DFT results

Calculations on the reaction Zn(C2H5)2(g) + H* → ZnC2H5* + C2H6(g) (exchange with a surface group; the molecule's C atom bonds to the surface group's H atom, and the rest of the molecule stays on the surface) at a surface P atom on H-covered InP(001)-2×2 (one H on each dimer, 1.39 nm² cell) with rev-vdW-DF2//r²SCAN+rVV10 (remark: not checked against measurements) yield an Ea from the adsorbed state of 0.94 eV, a saddle-point energy relative to the separated reactants of 0.33 eV, a ΔE‡_rev (adsorbed products) of 1.81 eV and an energetic span of the reaction path, desorption included (largest rise from any state to a later one) of 0.94 eV.
With rev-vdW-DF2 on r²SCAN+rVV10 geometries, we obtain for the reaction Hf-O + NH3 → Hf-NH2 + H-O of one molecule with one Hf-O bond in HfSiO4 (amorphous) (breaking one 1.97 Å bond picked so that both TS and product lie low in energy, where the target Hf has 6 bonds to O and the outgoing O has 2 to Hf meeting at 107°) (remark: barely checked against measurements; a learned potential made the glass; other bonds change too; probably about 0.2 eV too low, to judge by coupled cluster on molecules; the search is unsure in glasses with a metal; includes the molecule's move from another atom, where it may react more easily; the attacked bond doesn't fully break) a reaction barrier measured from the molecule's most stable state beside the bond of 1.80 eV.
Calculations on the etch step (*Si)3SiF + H2O(g) → (*Si)2SiF(OH) + *SiH (H2O breaking the Si-Si back bond) on Si(111) with one H on each top Si atom (1.15 nm² surface cell) with r²SCAN+rVV10 (remark: this method missed its lab check on barriers) yield an Ea from the adsorbed state of 1.63 eV, a transition-state energy vs. reactants at infinite separation of 1.43 eV and an Eb,rev of 1.69 eV.
With rev-vdW-DF2//r²SCAN+rVV10, we obtain for the reaction H(g) + CH3* → CH4(g) (abstraction by a radical) at a surface C atom on otherwise H-covered 4H-SiC(000-1) (a neighbouring C bears H, 0.98 nm² cell) (remark: r2SCAN+rVV10 missed its lab check on barriers) an activation energy Ea measured from the adsorbed state of 0.88 eV, a relative energy of the TS (separated reactants = 0) of 0.86 eV, a ΔE‡_rev (adsorbed products → TS) of 2.01 eV and an overall barrier for reaction and desorption, taken as the largest uphill energy difference from any earlier to any later state of 0.88 eV.
Calculations on the reaction O-Hf(NMe2)3* + H2O → O-Hf(NMe2)2(OH)* + HNMe2 (co-reactant's ligand exchange; following O-H* + Hf(NMe2)4 → O-Hf(NMe2)3* + HNMe2; the grafted Hf is bonded to one O and one OH of the surface) on OH-covered a-HfO2 with 6.7 OH nm⁻² (1.19 nm² surface cell) with ωB97M-V//r²SCAN+rVV10 (remark: r2SCAN+rVV10 missed its lab check on barriers; a barrierless path may exist; one patch of a glass that a learned potential made; the barrier may be largely the molecule's release from another site) yield an Ea from the adsorbed state of 0.41 eV, a saddle-point energy relative to the separated reactants of -0.47 eV, a ΔE‡_rev (adsorbed products) of 1.07 eV and an energetic span of the reaction path, desorption included (largest rise from any state to a later one) of 0.66 eV.
With HSE06-D3(BJ)//r²SCAN+rVV10, we obtain for the reaction O-Ta(NMe2)4* + H2O → O-Ta(NMe2)3(OH)* + HNMe2 (co-reactant's ligand exchange; following O-H* + Ta(NMe2)5 → O-Ta(NMe2)4* + HNMe2; the grafted Ta is bonded to one O of the surface) on hydroxylated α-cristobalite SiO2(101) with 4.9 single silanols per nm² (1.63 nm² surface cell) (remark: r2SCAN+rVV10 missed its lab check on barriers) an Ea from the adsorbed state of 0.44 eV, a saddle-point energy relative to the separated reactants of -0.24 eV, a ΔE‡_rev (adsorbed products) of 1.08 eV and an energetic span of the reaction path, desorption included (largest rise from any state to a later one) of 0.93 eV.
Calculations on the reaction AsH* → As* + H* (decomposition of an adsorbed fragment; the group's H moves to a surface Ge atom that is two bonds from its site) bridging the two atoms of one dimer (Ge and Ge) on otherwise clean Si(001)-2×1, with its top layer of Ge (2.36 nm² cell) with RPBE//r²SCAN+rVV10 (remark: r2SCAN+rVV10 missed its lab check on barriers) yield an activation energy of 1.14 eV and an Ea (reverse) of 0.91 eV.
Calculations on the reaction N-H* + Hf(NEtMe)4 → N-Hf(NEtMe)3* + HNEtMe (Hf(NEtMe)4 = tetrakis(ethylmethylamido)hafnium) at a full inhibitor layer of acetic acid (bound by AcOH + NH2* → C2H3O2* + NH3; 4.3 per nm²), less one molecule per cell, on NH2/NH-terminated amorphous Si3N4 (4.3 NH2/nm², 4.3 NH/nm²) (1.16 nm² supercell) with ωB97M-V//r²SCAN+rVV10 (remark: not checked against measurements; crowded by its periodic images; its edge-sharing tetrahedra may be unusually reactive; one patch of a glass that a learned potential made; the slab has a lower form) yield an activation barrier relative to the adsorbed state of 1.35 eV.
Calculations on the reaction Si(nPr)Cl3 → SiC3H7* + Cl* + Cl* + Cl* (Si(nPr)Cl3 = trichloro(propyl)silane) on bare W(110) (1.13 nm² cell) with r²SCAN+rVV10 (remark: this method missed its lab check on barriers; a higher saddle may lie on the way; an approximate top, which may be no true saddle) yield an activation barrier relative to the adsorbed state of 0.21 eV and an ETS − E(separated reactants) of -0.79 eV.
With r²SCAN+rVV10, we obtain for the reaction Ta(NMe2)5 → Ta(NMe2)4* + NMe2* (Ta(NMe2)5 = pentakis(dimethylamido)tantalum) on bare TiN(100) (1.16 nm² cell) (remark: this method missed its lab check on barriers; crowded by its periodic images) an activation barrier relative to the adsorbed state of 1.30 eV and an ETS − E(separated reactants) of -0.69 eV.
Calculations on the reaction O-H* + MoCl5 → O-MoCl4* + HCl at a full inhibitor layer of acetylacetone (enol) (bound by Hacac + OH* → C5H7O2* + H2O; 3.6 per nm²) on amorphous Al2O3 film surface with an areal OH density of 7.2/nm² (1.11 nm² supercell) with optB88-vdW//r²SCAN+rVV10 (remark: not checked against measurements; a surface atom is drawn up, over an unknown barrier; an unconfirmed saddle; one patch of a glass that a learned potential made; the adsorbed precursor is ionized, so this holds only at about one per cell; the slab has a lower form) yield an activation barrier relative to the adsorbed state of 1.90 eV.
With ωB97M-V//r²SCAN+rVV10, we obtain for the reaction OH* + aniline → NHPh* + H2O (surface group's replacement) on hydroxylated MgO(111), with 13.1 bridging OH per nm² (0.91 nm² cell) (remark: not checked against measurements; a lower path may exist; the product isn't quite the equation's) an Ea from the adsorbed state of 2.78 eV, a saddle-point energy relative to the separated reactants of 2.19 eV and a ΔE‡_rev (adsorbed products) of 0.16 eV.